DFT results

At the r2SCAN+rVV10 level, monoclinic Au1 I6 Np1 (C2/m) shows a states at the Fermi level of 0.24 per eV per atom.

At the r²SCAN level, orthorhombic Al1 Sn1 Y1 (Cmcm) shows a reflectance (450 nm) of 54 %, a reflectance (550 nm) of 54 %, a reflectance (633 nm) of 55 % and a reflectance (650 nm) of 55 %.

According to r2SCAN+rVV10, monoclinic SeO2 (selenium dioxide) (Cc) has an electron density of states mass of 3.9 m_e, an effective density of conduction states at 300 K of 1.9e+20 per cm³, a distance to the next conduction band of 0.33 eV, a hole mass of 3.5 m_e, a hole density of states mass of 5.1 m_e and an effective density of valence states at 300 K of 2.9e+20 per cm³.

At the r²SCAN level, monoclinic C7H14ClNO2 (P2_1/m) shows a r2SCAN gap without the coupling of 5.48 eV.

At the r2SCAN+rVV10 level, rhombohedral Br6 La1 Na2 Tl1 (R3) shows a volume of 34 Å³/atom.

According to r²SCAN, orthorhombic Co2 Ir1 Zr6 (Immm) has a permittivity at 633 nm (ε1) of 2.5 and a permittivity at 633 nm (ε2) of 28.

According to r²SCAN, cubic Cu1 Rh5 S8 (F-43m) has a states at the Fermi level per eV per atom of its element (Cu 3d) of 0.20, a states at the Fermi level per eV per atom of its element (Rh 4d) of 0.54 and a states at the Fermi level per eV per atom of its element (S 3p) of 0.36.

According to HSE, TmCdInCl6 (P-31c) (remark: 4f levels left out) has a calculated least direct gap of 3.82 eV.

According to r²SCAN, Nb2Fe3Co (P63/mmc) has a log moment slope with log volume of 1.33 and a hydrostatic bulk modulus of 163 GPa.

According to r²SCAN, orthorhombic Al2 In1 Sc8 (Immm) has a plasma frequency of 1.33 eV, a rms Fermi velocity of 1.46 ×10⁵ m/s, a resistivity times mean free path of 46.4 ×10⁻¹⁶ Ω m², a lowest plasma frequency of 0.84 eV, a highest plasma frequency of 1.68 eV and a resistivity times mean free path along best axis of 33.2 ×10⁻¹⁶ Ω m².

At the r2SCAN+rVV10 level, monoclinic La3 Sc2 Se7 (C2/m) shows a states at the Fermi level of 0.14 per eV per atom.

According to r2SCAN+rVV10, Cs2NpO2S2 (C2/m) has an electrons per atom (filled shells, Cs 5p) of 5.9, a band centre from the valence band top (filled shells, Cs 5p) of -7.29 eV, an electrons per atom (filled shells, Np 6d) of 2.2, a band centre from the valence band top (filled shells, Np 6d) of -3.85 eV, an electrons per atom (filled shells, Np 5f) of 3.8 and a band centre from the valence band top (filled shells, Np 5f) of -1.51 eV.

At the HSE level, tetragonal F2 Ge2 Mn1 Te2 (P-4m2) shows a calculated least direct gap of 1.81 eV and a calculated band gap with spin-orbit coupling of 0.66 eV.

According to r2SCAN+rVV10, monoclinic As2 La4 Sn1 Te1 (P2/m) has a mean Bader basin volume (La) of 24.1 Å³, a mean Bader basin volume (Sn) of 43.6 Å³, a mean Bader basin volume (As) of 36.5 Å³ and a mean Bader basin volume (Te) of 42.3 Å³.

At the r²SCAN level, the 193Ir Mössbauer spectrum of Cr2IrC (P63/mmc) shows an isomer shift against Ir metal (Ir) of 0.61 mm/s.

According to r²SCAN, monoclinic Au8 Pd1 Pt2 (C2/m) has a unscreened plasma energy of free electrons of 5.54 eV, a least unscreened plasma energy over polarisations of 5.00 eV, a lowest plasmon of 23.82 eV, a plasmonic quality −ε1/ε2 at 633 nm of 0.45, a sunlight absorbed by an opaque piece of 33 % and a daylight through a 10 nm film of 27 %.

According to r²SCAN, Sc4MgIn3 (Pmma) has a mean Bader basin volume (Sc) of 14.6 Å³, a mean Bader basin volume (Mg) of 15.1 Å³ and a mean Bader basin volume (In) of 35.1 Å³.

At the r²SCAN level, tetragonal Au1 Ca4 Pt3 (P4/mmm) shows a colour CIELAB (L*) of 86, a colour CIELAB (a*) of -1, a colour CIELAB (b*) of 9 and a colour CIELAB (C*) of 10.

At the r²SCAN level, SrMg3Cu2 (P6/mmm) shows a volume of 22 Å³/atom.

At the r²SCAN level, GdMgCu (P-62m) shows a mean Bader charge (Gd) of 1.23 e, a mean Bader charge (Mg) of 1.22 e and a mean Bader charge (Cu) of -2.45 e.

At the r2SCAN+rVV10 level, CsRbHfTe3 (C2/c) shows an energy of formation of -1.2 eV/atom.

According to r²SCAN, hexagonal Pd5 Zn1 (P-62m) has a volume of 15 Å³/atom.

At the r²SCAN level, tetragonal Ho1 N2 Pa1 Se1 (I4mm) shows a mean Bader charge (Ho) of 1.96 e, a mean Bader charge (Pa) of 2.50 e, a mean Bader charge (N) of -1.59 e and a mean Bader charge (Se) of -1.28 e.

According to r²SCAN, monoclinic Ce1 P7 (P2_1/c) has a mean Bader charge (Ce) of 1.76 e and a mean Bader charge (P) of -0.25 e.